Computed values

## the reaction SiClI2* → SiI2* + Cl* on Si-terminated Mo5Si3(110)
rev-vdW-DF2 results
stretched Cl-Si bond length in the TS geometry (bond breaking): 2.34 Å
magnitude of the imaginary vibrational wavenumber at the saddle point, slab kept rigid: 9 cm^-1
net adsorbate charge at the transition state from Bader analysis: -0.47 e
zero-point energy contribution to the forward activation barrier: 0.00 eV

## SiCl4* → SiCl3* + Cl* step on Ni-terminated δ-Ni2Si (100) (indexed with b < a < c) bearing a precoverage of 22.9 Ni per square nanometre, supercell area of 1.05 nm²
rev-vdW-DF2 results
remark: the saddle is mainly another motion than the bond's breaking; further bonds break past the saddle
stretched Cl-Si bond length in the TS geometry (bond breaking): 2.08 Å
magnitude of the imaginary vibrational wavenumber at the saddle point, slab kept rigid: 62 cm^-1
net adsorbate charge at the transition state from Bader analysis: -0.09 e
zero-point energy contribution to the forward activation barrier: -0.02 eV

## surface reaction SiCl4_ads → SiCl3_ads + Cl_ads on Ti5Si3(0001), Si/Ti termination
rev-vdW-DF2 results
remark: the program warned about an electronic state; the barrier may be too low, as DFT didn't follow the whole path
stretched Cl-Si bond length in the TS geometry (bond breaking): 2.79 Å
magnitude of the imaginary vibrational wavenumber at the saddle point, slab kept rigid: 22 cm^-1
net adsorbate charge at the transition state from Bader analysis: -1.28 e
zero-point energy contribution to the forward activation barrier: 0.00 eV